Relaxed structures from a DFT study of interstitial F at the As core of the 90° Shockley partial in GaAs (F-43m)

They can include metastable forms and reference structures, such as a clean host or a free molecule. Learned potentials proposed many of the starting structures, and made any amorphous part.

The defect in the dipole's cell (As288FGa288, charge -1), relaxed in r2SCAN:
577
Lattice="19.6274 -19.6999 0.0151 21.968 19.6999 -0.0305 0 0 16.0337" pbc="T T T"
Ga 22.718 -15.999 0.009
As 15.68 -13.533 0.009
As 22.621 -13.541 0.007
Ga 18 -12.712 0.011
As 10.978 -10.233 0.013
As 17.97 -10.25 0.007
Ga 20.289 -9.435 0.006
As 20.326 -6.975 0.006
As 27.202 -6.99 0.002
Ga 22.643 -6.152 0.004
Ga 29.505 -6.196 0.023
Ga 8.595 -6.11 0.015
As 8.503 -3.655 0.015
As 22.767 -3.692 0.003
As 29.561 -3.741 0.022
Ga 3.81 -2.864 0.012
Ga 18.192 -2.867 0
Ga 25.088 -2.861 0
As 18.535 -0.423 0
Ga 1.1 0.412 0.025
As 35.436 2.834 0.009
As 21.143 2.87 -0.004
As 14.36 3 -0.01
Ga 23.475 3.707 -0.005
Ga 37.753 3.703 -0.006
Ga 16.642 3.75 0
As 30.594 6.133 0.014
As 16.711 6.185 0.007
As 23.584 6.162 -0.002
Ga 19.005 6.99 -0.001
Ga 25.915 6.976 0.001
Ga 32.934 6.981 -0.014
As 12.132 9.41 -0.011
As 19.025 9.435 0.003
As 25.948 9.437 -0.003
Ga 14.427 10.209 0.03
Ga 21.321 10.265 -0.007
Ga 28.273 10.267 0.008
As 21.281 12.718 -0.009
As 28.246 12.73 -0.008
Ga 16.692 13.452 -0.014
Ga 23.583 13.544 -0.014
As 23.476 15.998 -0.023
Ga 18.851 16.802 -0.018
As 3.445 -0.415 0.077
Ga 7.909 0.398 0.056
Ga 30.558 3.653 0.06
As 14.401 12.648 0.076
Ga 31.868 -2.997 0.227
Ga 13.889 0.618 0.269
As 32.458 -0.62 0.729
Ga 11.644 0.609 1.302
As 34.778 -0.683 1.632
Ga 12.18 -6.045 1.942
As 12.242 -3.564 1.85
Ga 24.329 0.423 1.932
As 10.97 2.93 1.894
Ga 8.702 7.009 1.945
As 16.98 -16.841 2.01
Ga 19.275 -15.996 2.015
As 19.166 -13.539 2.012
As 26.044 -13.508 1.988
Ga 14.475 -12.734 2.013
Ga 21.471 -12.719 2.009
As 14.47 -10.252 2.007
As 21.439 -10.262 2.007
As 28.305 -10.259 1.989
Ga 30.614 -9.507 2.003
Ga 9.816 -9.379 2.026
Ga 16.803 -9.428 2.013
Ga 23.74 -9.434 2.007
As 30.604 -7.081 2.011
As 16.842 -6.961 2.018
As 23.771 -6.981 2.006
As 9.829 -6.889 2.014
Ga 19.179 -6.151 2.012
Ga 26.077 -6.17 2.003
As 5.025 -3.668 2.025
As 19.307 -3.691 2.017
As 26.177 -3.714 2.001
Ga 35.118 -3.085 2.015
Ga 21.644 -2.858 2.002
Ga 28.476 -2.894 2.018
Ga 14.686 -2.806 1.978
As 28.921 -0.465 1.962
As 21.973 -0.41 1.984
Ga 17.503 0.411 2.032
Ga 39.241 0.386 2.046
As 4.236 2.87 1.998
As 17.718 2.869 2.004
As 24.64 2.872 1.987
Ga 34.118 3.627 2.004
Ga 20.021 3.697 2.004
Ga 27.017 3.668 2
Ga 6.489 3.751 1.959
Ga 13.212 3.819 1.968
As 27.091 6.139 2
As 34.098 6.117 1.978
As 13.27 6.238 2.002
As 20.13 6.152 2.003
Ga 15.574 6.985 2.011
Ga 22.438 6.987 2.003
Ga 29.438 6.951 2.038
As 15.581 9.42 2.027
As 22.473 9.445 2.001
As 29.463 9.439 2.012
Ga 17.872 10.24 2.008
Ga 24.788 10.272 2
As 17.833 12.684 2.008
As 24.761 12.732 1.995
Ga 20.115 13.529 1.996
Ga 27.078 13.573 2
As 20.005 15.976 1.987
Ga 22.283 16.816 1.978
As 21.95 19.268 1.983
Ga 32.885 -6.286 2.124
Ga 7.345 -2.789 2.062
As 15.213 -0.397 2.06
Ga 4.647 0.421 2.064
As 31.682 2.857 2.092
As 7.032 -0.337 2.201
As 32.84 -3.854 2.261
Ga 31.263 0.469 2.598
As 11.756 -0.359 3.632
F 33.125 0.821 3.683
Ga 35.095 0.514 3.782
Ga 11.192 -2.748 3.912
As 37.939 -0.424 3.924
Ga 27.674 0.385 3.865
Ga 9.857 3.801 3.923
As 9.845 6.232 3.941
As 20.436 -16.832 4.015
Ga 22.724 -16 4.019
As 15.672 -13.551 4.011
As 22.615 -13.549 4.013
Ga 17.992 -12.722 4.012
Ga 24.906 -12.726 4.007
As 17.97 -10.261 4.011
As 24.863 -10.28 4.008
As 10.98 -10.248 4.024
Ga 27.157 -9.482 3.998
Ga 13.306 -9.381 4.003
Ga 20.289 -9.443 4.01
As 20.328 -6.984 4.01
As 27.155 -7.05 4.008
As 13.325 -6.893 3.982
Ga 29.463 -6.334 4.014
Ga 22.64 -6.155 4.007
Ga 15.682 -6.106 4.02
Ga 8.673 -5.995 4.026
As 29.444 -3.923 4.004
As 36.272 -3.773 4.035
As 22.761 -3.699 4.002
As 15.78 -3.64 4.03
As 8.7 -3.489 4.03
Ga 3.782 -2.877 4.017
Ga 25.076 -2.874 3.995
Ga 18.162 -2.848 4.018
As 3.444 -0.423 4.015
As 25.361 -0.423 3.964
Ga 1.121 0.408 3.993
Ga 14.055 0.396 4.046
Ga 20.875 0.419 4.023
As 28.157 2.82 4.023
As 14.285 2.87 3.956
As 21.157 2.871 4.003
As 35.402 2.925 3.974
As 7.573 2.997 3.988
Ga 16.58 3.683 4.002
Ga 23.49 3.701 3.995
Ga 37.761 3.682 3.971
As 16.681 6.138 4.012
As 23.598 6.164 4
Ga 12.136 7.017 4.003
Ga 18.981 6.96 4.006
Ga 25.93 6.987 4.002
Ga 32.939 6.96 4.004
As 12.128 9.443 4.011
As 19.012 9.411 4.007
As 25.971 9.458 4
Ga 14.437 10.198 4.039
Ga 21.309 10.252 4.005
Ga 28.301 10.307 4.009
As 21.271 12.705 3.999
As 28.306 12.79 3.998
Ga 16.691 13.484 4.021
Ga 23.572 13.533 3.995
As 23.455 15.985 3.986
Ga 18.877 16.888 3.978
As 18.526 -0.405 4.076
Ga 30.575 3.622 4.131
As 30.595 6.111 4.074
As 14.422 12.626 4.081
Ga 31.643 -3.03 4.28
Ga 8.07 0.608 4.287
As 31.058 -0.651 4.876
Ga 10.309 0.6 5.325
As 28.773 -0.652 5.791
Ga 39.223 0.377 5.857
As 10.94 2.923 5.904
As 16.955 -16.849 6.009
Ga 19.258 -16.009 6.015
As 19.155 -13.549 6.018
As 26.042 -13.506 6.024
Ga 14.506 -12.703 6.013
Ga 21.462 -12.73 6.018
As 21.427 -10.273 6.018
As 28.307 -10.262 6.002
As 14.484 -10.233 6.003
Ga 23.727 -9.451 6.01
Ga 30.608 -9.484 6.031
Ga 9.817 -9.384 6.029
Ga 16.816 -9.423 6.013
As 30.602 -7.055 6.041
As 16.855 -6.963 6.009
As 23.747 -7.003 6.014
As 9.828 -6.894 6.028
Ga 19.188 -6.152 6.013
Ga 26.05 -6.215 6.013
Ga 12.176 -6.048 6.007
As 26.104 -3.773 6.016
As 4.999 -3.698 6.013
As 19.318 -3.697 6.009
As 12.23 -3.561 6.005
Ga 28.399 -3.055 5.997
Ga 35.087 -2.954 6.007
Ga 21.654 -2.864 6.009
Ga 7.305 -2.809 6.013
As 34.779 -0.499 5.954
As 21.995 -0.418 6.015
Ga 24.318 0.435 5.99
As 4.231 2.875 6.011
As 17.697 2.865 6.012
As 24.624 2.881 6.007
Ga 13.231 3.713 5.97
Ga 20.015 3.686 6.004
Ga 26.984 3.691 5.997
Ga 34.218 3.704 6.019
Ga 6.495 3.754 6.017
As 20.124 6.145 6.009
As 13.256 6.162 5.991
As 27.081 6.157 6.012
As 34.146 6.167 6.011
Ga 8.707 7 5.963
Ga 15.554 6.959 6.018
Ga 22.436 6.975 6.004
Ga 29.422 6.981 6.049
As 15.574 9.4 6.039
As 22.47 9.433 6.006
As 29.456 9.458 6.022
Ga 17.869 10.219 6.013
Ga 24.785 10.258 6.004
As 17.841 12.662 6.011
As 24.751 12.716 5.998
Ga 20.116 13.534 6.001
Ga 27.066 13.55 5.996
As 20.006 15.986 5.982
Ga 22.286 16.826 5.99
As 21.97 19.281 5.964
Ga 32.898 -6.291 6.097
Ga 14.642 -2.779 6.056
As 6.75 -0.4 6.093
Ga 4.468 0.412 6.053
Ga 17.326 0.42 6.072
As 31.906 2.809 6.149
As 32.871 -3.86 6.183
As 14.933 -0.33 6.197
Ga 32.545 0.411 6.479
As 10.2 -0.386 7.635
Ga 10.815 -2.772 7.912
As 25.494 -0.423 7.948
Ga 27.882 0.41 7.91
Ga 35.948 0.396 7.871
Ga 9.872 3.77 7.925
As 20.427 -16.828 8.022
Ga 22.717 -16 8.024
As 15.678 -13.535 8.021
As 22.621 -13.542 8.022
Ga 17.998 -12.714 8.024
Ga 24.903 -12.682 8.016
As 17.968 -10.252 8.023
As 10.978 -10.243 8.038
As 24.877 -10.238 8.016
Ga 13.314 -9.414 8.012
Ga 20.287 -9.436 8.022
Ga 27.182 -9.439 8.006
As 20.322 -6.977 8.024
As 27.202 -6.992 8.018
As 13.355 -6.94 7.989
Ga 22.639 -6.154 8.021
Ga 29.507 -6.201 8.039
Ga 8.595 -6.11 8.033
Ga 15.704 -6.138 8.016
As 36.231 -3.799 8.003
As 8.503 -3.655 8.032
As 15.833 -3.682 8.012
As 22.759 -3.694 8.021
As 29.566 -3.745 8.034
Ga 3.809 -2.864 8.03
Ga 18.192 -2.867 8.017
Ga 25.078 -2.866 8.016
As 18.538 -0.424 8.017
As 38.242 -0.433 7.951
Ga 1.101 0.411 8.029
Ga 20.86 0.42 7.999
As 35.439 2.831 8.002
As 7.629 2.879 7.997
As 21.144 2.869 8.012
As 28.186 2.852 7.983
As 14.36 3 8.007
Ga 23.476 3.705 8.009
Ga 37.755 3.703 7.991
Ga 16.642 3.751 8.016
As 30.599 6.107 8.045
As 9.84 6.204 7.962
As 16.711 6.185 8.023
As 23.584 6.161 8.014
Ga 12.138 6.979 7.993
Ga 19.005 6.989 8.015
Ga 25.915 6.974 8.016
Ga 32.934 6.967 8.014
As 12.133 9.409 8.005
As 19.024 9.435 8.02
As 25.948 9.436 8.014
Ga 14.429 10.204 8.045
Ga 21.321 10.265 8.01
Ga 28.272 10.266 8.026
As 21.281 12.718 8.006
As 28.246 12.73 8.01
Ga 16.69 13.463 8.007
Ga 23.583 13.544 8.004
As 23.475 15.998 7.994
Ga 18.851 16.803 7.99
As 3.446 -0.415 8.094
Ga 7.909 0.398 8.072
Ga 30.594 3.616 8.088
As 14.405 12.642 8.089
Ga 31.878 -3.009 8.242
Ga 13.89 0.618 8.286
As 32.431 -0.622 8.774
Ga 11.645 0.609 9.318
As 34.738 -0.616 9.75
As 12.242 -3.565 9.867
As 10.97 2.93 9.911
As 16.978 -16.818 10.021
Ga 19.283 -15.989 10.028
As 19.168 -13.535 10.026
As 26.044 -13.507 10.004
Ga 14.471 -12.747 10.028
Ga 21.473 -12.717 10.025
As 14.466 -10.262 10.023
As 21.439 -10.261 10.023
As 28.306 -10.259 10.006
Ga 30.615 -9.509 10.02
Ga 9.816 -9.382 10.045
Ga 16.801 -9.434 10.03
Ga 23.74 -9.435 10.023
As 30.607 -7.082 10.029
As 16.84 -6.965 10.035
As 23.769 -6.982 10.023
As 9.828 -6.89 10.032
Ga 19.177 -6.153 10.029
Ga 26.075 -6.175 10.02
Ga 12.179 -6.047 9.959
As 5.025 -3.666 10.041
As 19.305 -3.692 10.035
As 26.168 -3.718 10.018
Ga 35.11 -3.037 10.024
Ga 21.641 -2.859 10.022
Ga 28.473 -2.932 10.034
Ga 14.686 -2.807 9.995
As 28.791 -0.475 9.974
As 21.969 -0.411 10.005
Ga 17.505 0.411 10.048
Ga 24.322 0.425 9.954
Ga 39.274 0.427 9.979
As 4.236 2.871 10.013
As 17.717 2.868 10.021
As 24.638 2.872 10.005
Ga 34.156 3.57 10.015
Ga 20.021 3.696 10.019
Ga 27.013 3.668 10.012
Ga 6.49 3.752 9.976
Ga 13.212 3.819 9.985
As 27.089 6.139 10.016
As 34.099 6.076 10.006
As 13.27 6.238 10.019
As 20.129 6.15 10.019
Ga 8.702 7.009 9.962
Ga 15.574 6.984 10.028
Ga 22.437 6.986 10.018
As 15.581 9.419 10.045
As 22.473 9.444 10.017
As 29.462 9.436 10.029
Ga 17.871 10.239 10.025
Ga 24.787 10.271 10.016
As 17.833 12.685 10.024
As 24.762 12.732 10.011
Ga 20.117 13.525 10.012
Ga 27.078 13.574 10.016
As 20.004 15.977 9.998
Ga 22.284 16.815 9.995
As 21.961 19.272 9.999
Ga 32.893 -6.302 10.136
Ga 7.345 -2.788 10.079
As 15.214 -0.398 10.076
Ga 4.649 0.423 10.078
Ga 29.437 6.947 10.054
As 7.033 -0.336 10.217
As 31.705 2.773 10.15
As 32.857 -3.873 10.265
Ga 31.036 0.395 10.491
As 11.757 -0.359 11.648
Ga 11.192 -2.747 11.928
As 38.083 -0.428 11.93
Ga 27.65 0.403 11.93
Ga 35.696 0.411 11.876
Ga 9.857 3.801 11.94
As 20.437 -16.825 12.032
Ga 22.729 -15.997 12.036
As 15.675 -13.544 12.029
As 22.617 -13.545 12.03
Ga 17.998 -12.72 12.029
Ga 24.908 -12.723 12.024
As 10.981 -10.257 12.04
As 17.971 -10.26 12.029
As 24.865 -10.276 12.025
Ga 27.16 -9.478 12.016
Ga 13.305 -9.386 12.02
Ga 20.29 -9.442 12.028
As 20.328 -6.984 12.027
As 27.159 -7.045 12.024
As 13.324 -6.896 11.998
Ga 29.469 -6.332 12.032
Ga 22.641 -6.154 12.025
Ga 15.681 -6.108 12.037
Ga 8.673 -5.993 12.041
As 29.461 -3.917 12.024
As 36.239 -3.769 12.05
As 22.762 -3.699 12.022
As 15.779 -3.641 12.047
As 8.7 -3.487 12.046
Ga 3.784 -2.876 12.034
Ga 25.077 -2.876 12.019
Ga 18.161 -2.848 12.036
As 3.447 -0.421 12.031
As 25.349 -0.422 11.993
Ga 1.13 0.42 12.007
Ga 20.874 0.419 12.044
As 28.15 2.829 12.042
As 14.285 2.87 11.973
As 21.154 2.87 12.02
As 35.415 2.857 12.005
As 7.573 2.998 12.005
Ga 16.581 3.683 12.019
Ga 23.486 3.702 12.011
Ga 37.753 3.696 11.991
As 16.681 6.138 12.03
As 9.846 6.232 11.958
As 23.596 6.164 12.017
Ga 32.941 6.947 12.02
Ga 12.136 7.017 12.021
Ga 18.982 6.958 12.022
Ga 25.927 6.987 12.017
As 12.129 9.443 12.028
As 19.013 9.409 12.022
As 25.97 9.458 12.016
Ga 21.309 10.25 12.021
Ga 28.299 10.31 12.021
As 21.273 12.705 12.016
As 28.306 12.793 12.013
Ga 16.689 13.481 12.036
Ga 23.573 13.532 12.012
As 23.456 15.985 12.002
Ga 18.853 16.819 11.996
As 18.525 -0.406 12.094
Ga 14.055 0.396 12.063
Ga 30.575 3.613 12.147
As 30.595 6.102 12.086
Ga 14.439 10.195 12.058
As 14.422 12.623 12.101
Ga 31.671 -3.04 12.268
Ga 8.07 0.609 12.304
As 31.151 -0.636 12.801
Ga 10.309 0.6 13.342
As 28.851 -0.618 13.796
As 34.777 -0.475 13.92
Ga 39.263 0.417 13.945
As 10.94 2.923 13.921
As 16.957 -16.826 14.032
Ga 19.269 -16 14.036
As 19.16 -13.542 14.037
As 26.043 -13.505 14.042
Ga 14.508 -12.703 14.035
Ga 21.467 -12.725 14.036
As 21.431 -10.268 14.035
As 28.308 -10.26 14.02
As 14.485 -10.233 14.021
Ga 30.61 -9.482 14.049
Ga 9.816 -9.381 14.039
Ga 16.817 -9.424 14.031
Ga 23.733 -9.444 14.027
As 16.855 -6.963 14.026
As 23.756 -6.994 14.031
As 9.827 -6.892 14.041
Ga 19.189 -6.152 14.03
Ga 26.061 -6.201 14.03
Ga 12.176 -6.048 14.022
As 26.129 -3.756 14.032
As 5 -3.697 14.03
As 19.319 -3.696 14.026
As 12.229 -3.561 14.021
Ga 28.429 -3.024 14.012
Ga 21.655 -2.864 14.029
Ga 35.081 -2.941 14.037
Ga 7.306 -2.808 14.029
As 21.994 -0.418 14.037
Ga 24.317 0.435 14.023
As 4.232 2.876 14.029
As 17.696 2.865 14.029
As 24.618 2.882 14.024
Ga 13.231 3.712 13.987
Ga 20.014 3.686 14.022
Ga 26.973 3.695 14.018
Ga 6.496 3.755 14.034
As 20.124 6.145 14.026
As 13.256 6.161 14.008
As 27.077 6.159 14.028
As 34.153 6.156 14.023
Ga 8.708 7.001 13.98
Ga 15.554 6.959 14.036
Ga 22.435 6.975 14.021
As 22.47 9.433 14.023
As 29.454 9.464 14.032
Ga 17.87 10.215 14.027
Ga 24.785 10.257 14.02
As 17.843 12.658 14.023
As 24.752 12.716 14.015
Ga 20.118 13.529 14.018
Ga 27.066 13.55 14.012
As 20.006 15.986 14.006
Ga 22.288 16.824 14.005
As 21.986 19.284 13.977
As 30.604 -7.052 14.06
Ga 32.9 -6.285 14.115
Ga 14.641 -2.779 14.073
As 6.75 -0.399 14.11
Ga 4.468 0.413 14.072
Ga 17.325 0.42 14.089
Ga 34.236 3.689 14.052
Ga 29.416 6.99 14.054
As 15.573 9.401 14.059
As 32.866 -3.851 14.201
As 14.931 -0.329 14.214
As 31.904 2.83 14.166
Ga 32.55 0.443 14.491
As 10.2 -0.386 15.652
Ga 35.969 0.406 15.845
Ga 10.815 -2.772 15.928
Ga 9.872 3.77 15.941
As 20.428 -16.828 16.043
Ga 24.903 -12.681 16.033
As 24.878 -10.237 16.033
Ga 13.316 -9.409 16.029
Ga 27.182 -9.437 16.023
As 13.356 -6.937 16.005
Ga 15.705 -6.136 16.033
As 36.235 -3.813 16.015
As 15.833 -3.681 16.028
As 25.522 -0.422 15.964
As 38.254 -0.431 15.986
Ga 20.856 0.421 16.018
Ga 27.931 0.401 15.966
As 7.629 2.879 16.015
As 28.175 2.853 15.996
As 9.84 6.204 15.978
Ga 12.138 6.979 16.01
